First-principles data

## amorphous SiO2 with 4.1 OH per nm², reaction O-[C6H15Si]* + Ru(EtCp)2 → O-Ru(EtCp)* + [C6H15Si]EtCp (Ru(EtCp)2 = bis(ethylcyclopentadienyl)ruthenium) at a full inhibitor layer of (tert-butyl)(dimethylamino)dimethylsilane (bound by SiMe2(tBu)(NMe2) + H* → SiC6H15* + C2H7N; 2.1 per nm²), less one molecule per cell,, 1.45 nm² cell, gas at 10 Pa
transition-state theory on ωB97M-V//r2SCAN+rVV10 results
remark: not checked against measurements; from a constrained structure, not a true saddle; one patch of a glass that a learned potential made; the slab has a lower form; with estimated vibrations
log10[k(250 °C)/s⁻¹] for the adsorbed precursor state reacting: -39.4

## amorphous HfO2 with 6.7 OH per nm², reaction O-H* + HfCl4 → O-HfCl3* + HCl at a full inhibitor layer of butyltrihydroxysilane (bound by Si(nBu)(OH)3 + OH* → SiC4H11O3* + H2O; 4.2 per nm²), 1.19 nm² cell, gas at 10 Pa
transition-state theory on HSE06-D3(BJ)//r2SCAN+rVV10 results
remark: not checked against measurements; an unconfirmed saddle; one patch of a glass that a learned potential made; other bonds change too; the reference layer relaxed to a lower form; with estimated vibrations
log10[k(250 °C)/s⁻¹] for the adsorbed precursor state reacting: 2.4

## clean ruthenium (0001) surface, reaction HfCl4 → HfCl3* + Cl* at a full inhibitor layer of p-toluidine (bound by toluidine → C7H8N* + ½ H2; 1.9 per nm²), less one molecule per cell,, in-plane cell area 1.57 nm², pressure of the gas 10 Pa
transition-state theory on optB88-vdW//r2SCAN+rVV10 results
remark: not checked against measurements; with estimated vibrations
log10[k(250 °C)/s⁻¹] for the adsorbed precursor state reacting: 12.3